When La2CuGe6 in Amm2 is calculated with r2SCAN, the density is 6.68 g/cm³, the energy above competing phases is 68 meV/atom, the cohesive energy is 4.38 eV/atom and the states at Fermi level is 0.27 per eV per atom. We ran r2SCAN+rVV10 on sphalerite-type CdTe and found that its density is 5.76 g/cm³ and its cohesive energy is 2.43 eV/atom. When it is measured, the density is 5.854 g/cm³ (given as specific gravity) and the cohesive energy is 97 kcal/mol. We ran PBEsol on tetragonal CaRu₂Al₂B in P4/mmm, no. 123 and found that its density is 5.34 g/cm³, its energy above competing phases is 37 meV/atom and its states at Fermi level is 0.38 per eV per atom. We ran r2SCAN on orthorhombic ZrPdSb in Pnma, no. 62 and found that its density is 8.97 g/cm³, its energy above competing phases is 29 meV/atom, its cohesive energy is 4.92 eV/atom and its states at Fermi level is 0.41 per eV per atom.